At the r2SCAN+rVV10 level, BaAg2AsSe4 (I222, orthorhombic) shows a resistivity times mean free path along worst axis of 49.9 ×10⁻¹⁶ Ω m².

At the r²SCAN level, the magnesium iron cobalt phosphide MgFeCoP2 (I-4m2, tetragonal) shows a computed band gap of 0.00 eV.

According to r²SCAN, the zirconium niobium nickel germanide ZrNbNi2Ge4 (P4mm, tetragonal) has an interband ε2 (3 eV) of 17 and an interband ε2 (5 eV) of 12.

At the r²SCAN level, LaRh4Ir2 (I4/mmm) shows an interband ε2 (3 eV) of 18 and an interband ε2 (5 eV) of 9.0.

According to r²SCAN, Li8IrO6 (R-3) has a distance to the next valence band of its spin of 0.01 eV.

According to r²SCAN, the Zr-Fe-Co compound Zr2FeCo (Fm-3m, cubic) has an absorption of a small sphere in water (400 to 700 nm) of 11 μm²/μm³ and an absorption of a small sphere in water (700 to 1350 nm) of 6.2 μm²/μm³.

At the r²SCAN level, the lanthanum iridium germanide La2IrGe3 (Pmm2, orthorhombic) shows a states at the Fermi level per eV per atom of its element (La 5d) of 0.52, a states at the Fermi level per eV per atom of its element (La 4f) of 0.089, a states at the Fermi level per eV per atom of its element (Ir 5d) of 0.61, a states at the Fermi level per eV per atom of its element (Ge 4s) of 0.028 and a states at the Fermi level per eV per atom of its element (Ge 4p) of 0.31.

According to HSE, the tantalum molybdenum telluride Ta2MoTe6 (C2/m, monoclinic) has a computed band gap with spin-orbit coupling of 0.00 eV.